Calculated properties

Calculations on Ge on Mg's site in orthorhombic MgGeN2 (space group Pna21) with r2SCAN with HSE06 band edges (remark: further charges may be stable) yield a ZPL position for hole capture by a center of charge 0 of 3.06 eV, a structural relaxation energy after a defect of charge 0 captures a hole of 1.10 eV, an average phonon energy for hole capture in charge state 0 of 48 meV, a Huang–Rhys factor S (lower bound, hole capture, q = 0) of 22.8, a classical hole capture barrier (q = 0) of 0.88 eV and a peak photon energy emitted if hole capture by the 0 charge state is radiative of 1.96 eV.